Calculated properties

Ta4MoSe10 (tantalum molybdenum selenide) (space group Cm, monoclinic); r2SCAN+rVV10; magnetic moment per atom 0.12 μB per atom
intermetallic GdMg2Ag (space group Fm-3m, cubic); r²SCAN; magnetic moment per atom 0.00 μB per atom
Ti3RuS6 (titanium ruthenium sulfide) (space group R-3, rhombohedral); r²SCAN; magnetic moment per atom 0.00 μB per atom
Na2RuF6 (sodium ruthenium fluoride) (space group P42/mnm, tetragonal); r²SCAN; magnetic moment per atom 0.00 μB per atom
LiUPuSe4 (space group Imma); r2SCAN+rVV10; magnetic moment per atom 1.00 μB per atom
Rb3Np3ZrSe8 (rubidium neptunium zirconium selenide) (space group R-3m, rhombohedral); r2SCAN+rVV10; magnetic moment per atom 0.80 μB per atom
AuO2F4 (space group P-1, triclinic); r2SCAN+rVV10; magnetic moment per atom 0.14 μB per atom
Cs2PtPa3O12 (cesium platinum protactinium oxide) (space group R-3m, rhombohedral); r²SCAN; magnetic moment per atom 0.00 μB per atom